DFT results

## orthorhombic zinc silicon nitride, Ru_Zn, 25% Ru substitution
BEEF-vdW results
total magnetic moment per cell: 2 Bohr magnetons
largest local magnetic moment (spin contribution): 1.445 Bohr magnetons

## Ga4Al3P3As4 (R3m), neutral As vacancy (site 3 of 4), 42-atom cell
DFT-PBEsol results
remark: doubtful: it relaxed to a cell whose proportions differ from the given one's by over 8%
total magnetic moment per cell: 0.778 Bohr magnetons
largest local magnetic moment (spin contribution): 0.067 Bohr magnetons

## As1 Ca1 Li1 (P4/nmm), Ca_Li⁰, supercell of 24 atoms
DFT (LDA) results
remark: doubtful: the moment doesn't fit the electron count, so bands are partly filled on this k-mesh
total magnetic moment per cell: 0.628 Bohr magnetons
largest local magnetic moment (spin contribution): 0.030 Bohr magnetons

## Cs1 F1 H1 (C2/m), V_Cs⁰, supercell of 24 atoms
DFT-PBEsol results
total magnetic moment per cell: 1 Bohr magnetons
largest local magnetic moment (spin contribution): 0.080 Bohr magnetons

## Cu2 O4 Sc1 (C2/c), Y_Sc, substituted fraction x = 1/4
DFT-HSE06 results
total magnetic moment per cell: 4 Bohr magnetons
largest local magnetic moment (spin contribution): 0.701 Bohr magnetons

## α-mercury(II) sulfide, Fe_Hg, substituted fraction x = 1/12
r²SCAN+D3(BJ) results
total magnetic moment per cell: 4 Bohr magnetons
largest local magnetic moment (spin contribution): 3.423 Bohr magnetons

## B1 Ba1 F5 (Pmn2₁), Ge_B, substituted fraction x = 1/4
DFT-PBEsol results
total magnetic moment per cell: 1 Bohr magnetons
largest local magnetic moment (spin contribution): 0.195 Bohr magnetons

## Al1 Ga3 S2 Se2 (P3m1), Ga_Se⁰ (site 1 of 2), supercell of 32 atoms
r²SCAN+D3(BJ) results
remark: doubtful: the moment doesn't fit the electron count, so bands are partly filled on this k-mesh
total magnetic moment per cell: 0.556 Bohr magnetons
largest local magnetic moment (spin contribution): 0.107 Bohr magnetons

## gamma-dinickel orthosilicate, Be_Ni, 25% Be substitution
DFT-PBEsol results
total magnetic moment per cell: 6 Bohr magnetons
largest local magnetic moment (spin contribution): 1.567 Bohr magnetons

## Al4 Mg1 O8 Zn1 (R3m), V_Mg⁰, supercell of 56 atoms
MS0 results
total magnetic moment per cell: 2 Bohr magnetons
largest local magnetic moment (spin contribution): 0.361 Bohr magnetons

## ordered Ga₀.₇₅Al₀.₂₅P (P3m1), Pb_Al (site 1 of 2), substituted fraction x = 1/6
r²SCAN+rVV10 results
remark: doubtful
total magnetic moment per cell: 0.125 Bohr magnetons
largest local magnetic moment (spin contribution): 0.015 Bohr magnetons

## Co1 I12 Y7 (R3̄), V_Y⁰ (6-fold site), supercell of 40 atoms
r²SCAN+rVV10 results
total magnetic moment per cell: 3 Bohr magnetons
largest local magnetic moment (spin contribution): 0.616 Bohr magnetons